compound	observed	theory	a-axis length [angstrom]	unit-cell edge length c [angstrom]	ρ [g cm⁻³]	mean nearest-neighbor separation [angstrom]
rhombohedral perovskite NbKO3	NbKO3 (distorted perovskite, Amm2): density = 4.62 g/cm³	HSE06 hybrid DFT	5.671	6.982	4.611	2.048